First-principles data

At the PBE level, a (11-20) thin film of Ni (~8 Å thick, outermost Ni replaced by Pd) shows a density of states within about 0.2 eV of the Fermi energy of 1.946 states/eV per atom, a degree of spin polarisation around E<sub>F</sub> of -83.51 % and a maximum local spin moment of 0.803 μB. At the SCAN level, a neutral Hf vacancy (site 2 of 2) in Hf4TiN5 [C2/m] (30-atom cell) shows a density of states within about 0.4 eV of the Fermi energy of 0.240 states/eV per atom.